La8Te4SeS3 (R-3m)
functional: r²SCAN+rVV10
bulk elastic modulus: 70 GPa

BaMgSiO4 (P63)
functional: r²SCAN
Ba 5p orbital occupancy per atom: 5.9
DOS-weighted average of E − E_VBM over occupied Ba 5p states: -10.29 eV
Si 3p orbital occupancy per atom: 0.9
DOS-weighted average of E − E_VBM over occupied Si 3p states: -3.29 eV
O 2p orbital occupancy per atom: 5.3
DOS-weighted average of E − E_VBM over occupied O 2p states: -1.80 eV